Computed values

| Crystal | Space group | System | Functional | Remark | Result |
|---|---|---|---|---|---|
| low quartz (silica) | - | Mg<sub>Si</sub>-K<sub>i</sub> associate, charge 0, spin 1/2, about C1 symmetry, nucleus: Si with 4 O at 1.59 to 1.66 Å, 3.65 Å from the atom with the most spin | DD-PBE0 on HSE06 geometries | HSE06, which gave the structure, may spread the hole too far | net spin within the atom's Voronoi cell 0.004 electrons |
| baddeleyite-type hafnium oxide | - | Zr<sub>Hf</sub>-N<sub>i</sub> associate, charge +2, spin 1/2, about C1 symmetry, nucleus: Hf with 7 O at 2.02 to 2.24 Å and 1 N at 2.59 Å, 2.59 Å from the atom with the most spin | DD-PBE0 on HSE06 geometries | - | net spin within the atom's Voronoi cell 0.001 electrons |
| diamond cubic Si | Fd-3m | Bi on Si's site, charge 0, spin 1/2, about Td symmetry, nucleus: Bi with 4 Si at 2.63 Å, part of the defect, 2.63 Å from the atom with the most spin | r2SCAN on HSE06 geometries | the cell is far too small for this state | net spin within the atom's Voronoi cell 0.003 electrons |
| cubic yttrium oxide | Ia-3 | H<sub>i</sub>-O<sub>i</sub> associate, charge 0, spin 1/2, about C1 symmetry, nucleus: Y with 7 O at 2.25 to 2.38 Å, 2.26 Å from the atom with the most spin | PBEsol on HSE06 geometries | this charge is never the stable one | net spin within the atom's Voronoi cell -0.005 electrons |
| zinc-blende SiGe | F-43m | interstitial Zn, an ordered alloy, charge +1, spin 1/2, about Td symmetry, nucleus: Si with 4 Ge at 2.41 to 2.47 Å and 1 Zn at 2.50 Å, 2.5 Å from the atom with the most spin, mean of 4 alike | r2SCAN on HSE06 geometries | - | net spin within the atom's Voronoi cell 0.024 electrons |
| HfZrO4 | Pc | F on O's site next to Y on Zr's site, polar orthorhombic phase, Hf and Zr in alternate (001) planes, charge +1, spin 1/2, on the O site with 1 Hf and 2 Zr at a mean 2.11 Å, about C1 symmetry, nucleus: F with 1 Hf at 2.17 Å, 1 Y at 2.20 Å, 1 Zr at 2.27 Å and 1 O at 2.41 Å, part of the defect, 3.18 Å from the atom with the most spin | PBEsol on HSE06 geometries | a lower, rearranged state exists | net spin within the atom's Voronoi cell 0.000 electrons |
| 4H-silicon carbide | - | Mg<sub>Si</sub>-P<sub>C</sub> associate, 4H polytype, charge +2, spin 3/2, on the quasi-cubic site of C and the quasi-cubic site of Si, about C3v symmetry, nucleus: P with 3 Si at 2.17 Å and 1 Mg at 2.39 Å, part of the defect, 3.18 Å from the atom with the most spin | DD-PBE0 on HSE06 geometries | - | net spin within the atom's Voronoi cell 0.216 electrons |
| ZB indium phosphide | - | S<sub>P</sub>-Va<sub>P</sub> associate, charge +1, spin 1/2, about C1 symmetry, nucleus: In with 4 P at 2.55 to 2.56 Å, 4.23 Å from the atom with the most spin | PBEsol on HSE06 geometries | this charge is never the stable one | net spin within the atom's Voronoi cell 0.018 electrons |
| wurtzite gallium nitride | P6<sub>3</sub>mc | Cd<sub>Ga</sub>-P<sub>N</sub> associate, charge 0, spin 1/2, about Cs symmetry, nucleus: Cd with 3 N at 2.12 to 2.13 Å and 1 P at 2.42 Å, part of the defect, 2.42 Å from the atom with the most spin | DD-PBE0 on HSE06 geometries | - | net spin within the atom's Voronoi cell 0.094 electrons |
| hexagonal lanthanum oxide | - | F<sub>O</sub>-N<sub>O</sub> associate, charge -1, spin 1/2, on the O site with 6 La at a mean 2.73 Å and the O site with 4 La at a mean 2.39 Å, about Cs symmetry, nucleus: La with 6 O at 2.37 to 2.97 Å and 1 N at 2.40 Å, 3.82 Å from the atom with the most spin | HSE06 | this charge is never the stable one; the defect's images may have set the spin's place | net spin within the atom's Voronoi cell 0.091 electrons; local s-channel spin population (PAW-sphere projection) 0.001 electrons; N<sub>p</sub>↑ − N<sub>p</sub>↓ in the atom's PAW sphere 0.003 electrons; integrated d spin density inside the atomic PAW sphere 0.036 electrons; f-electron spin density integrated over the atomic PAW sphere 0.011 electrons |
| wurtzite aluminum nitride | - | Y<sub>Al</sub>, charge +1, spin 1/2, about Cs symmetry, nucleus: Y with 5 N at 2.14 to 2.84 Å, part of the defect, 2.21 Å from the atom with the most spin | DD-PBE0 on HSE06 geometries | - | net spin within the atom's Voronoi cell 0.053 electrons |
| alpha-alumina | - | Cl<sub>O</sub>-La<sub>Al</sub> associate, charge 0, spin 1/2, about C1 symmetry, nucleus: Cl with 3 Al at 2.13 to 2.25 Å and 1 La at 2.61 Å, part of the defect, 2.61 Å from the atom with the most spin | DD-PBE0 on HSE06 geometries | this charge is never the stable one | net spin within the atom's Voronoi cell 0.057 electrons |